When gaseous TaOF3 (name: trifluorooxotantalum) is calculated with binary-encounter-Bethe (BEB) theory on Hartree-Fock orbitals with an ωB97M-V threshold (remark: not checked against measurements; Hartree-Fock's electronic state may differ from DFT's), the total EI cross section (200 eV) is 6.84 Å², the total EI cross section (500 eV) is 4.54 Å² and the total EI cross section (1000 eV) is 2.90 Å². When gaseous ClO3 (name: chlorine trioxide) is calculated with binary-encounter-Bethe (BEB) theory on Hartree-Fock orbitals with an ωB97M-V threshold (remark: not checked against measurements), the total EI cross section (200 eV) is 5.19 Å², the total EI cross section (500 eV) is 3.33 Å² and the total EI cross section (1000 eV) is 2.09 Å². We ran binary-encounter-Bethe (BEB) theory on Hartree-Fock orbitals with an ωB97M-V threshold on gaseous GeF4(NCMe) (name: (acetonitrile)tetrafluorogermanium) (remark: not checked against measurements) and found that its total EI cross section (200 eV) is 10.2 Å², its total EI cross section (500 eV) is 6.54 Å² and its total EI cross section (1000 eV) is 4.13 Å². We ran binary-encounter-Bethe (BEB) theory on Hartree-Fock orbitals with an ωB97M-V threshold on gaseous AsO2Cl (name: chlorodioxoarsenic) (remark: not checked against measurements) and found that its total EI cross section (200 eV) is 6.57 Å², its total EI cross section (500 eV) is 4.00 Å² and its total EI cross section (1000 eV) is 2.46 Å². When gaseous GeF3Cl (name: chlorotrifluorogermane) is calculated with binary-encounter-Bethe (BEB) theory on Hartree-Fock orbitals with an ωB97M-V threshold (remark: not checked against measurements), the total EI cross section (200 eV) is 6.74 Å², the total EI cross section (500 eV) is 4.30 Å² and the total EI cross section (1000 eV) is 2.70 Å². We ran binary-encounter-Bethe (BEB) theory on Hartree-Fock orbitals with an ωB97M-V threshold on gaseous CH2FCHF2 (name: 1,1,2-trifluoroethane) (remark: not checked against measurements; its ionization threshold is unsure) and found that its total EI cross section (200 eV) is 6.24 Å², its total EI cross section (500 eV) is 4.10 Å² and its total EI cross section (1000 eV) is 2.60 Å². When gaseous [LiF]2 (name: lithium fluoride dimer) is calculated with binary-encounter-Bethe (BEB) theory on Hartree-Fock orbitals with an ωB97M-V threshold (remark: not checked against measurements; its ionization threshold is unsure), the total EI cross section (200 eV) is 4.40 Å², the total EI cross section (500 eV) is 2.86 Å² and the total EI cross section (1000 eV) is 1.81 Å². We ran binary-encounter-Bethe (BEB) theory on Hartree-Fock orbitals with an ωB97M-V threshold on gaseous CHF2Cl (name: chlorodifluoromethane) (remark: not checked against measurements) and found that its total EI cross section (200 eV) is 5.65 Å², its total EI cross section (500 eV) is 3.57 Å² and its total EI cross section (1000 eV) is 2.23 Å². We ran binary-encounter-Bethe (BEB) theory on Hartree-Fock orbitals with an ωB97M-V threshold on gaseous SiF3(OCH2CF3) (name: trifluoro(2,2,2-trifluoroethoxy)silane) (remark: not checked against measurements) and found that its total EI cross section (200 eV) is 11.0 Å², its total EI cross section (500 eV) is 7.33 Å² and its total EI cross section (1000 eV) is 4.69 Å². When gaseous GaF3(CO) (name: carbonyltrifluorogallium) is calculated with binary-encounter-Bethe (BEB) theory on Hartree-Fock orbitals with an ωB97M-V threshold (remark: not checked against measurements; its ionization threshold is unsure), the total EI cross section (200 eV) is 7.25 Å², the total EI cross section (500 eV) is 4.98 Å² and the total EI cross section (1000 eV) is 3.25 Å². When gaseous ZrFCl3 (name: trichlorofluorozirconium) is calculated with binary-encounter-Bethe (BEB) theory on Hartree-Fock orbitals with an ωB97M-V threshold (remark: not checked against measurements; Hartree-Fock's electronic state may differ from DFT's), the total EI cross section (200 eV) is 10.2 Å², the total EI cross section (500 eV) is 6.07 Å² and the total EI cross section (1000 eV) is 3.70 Å².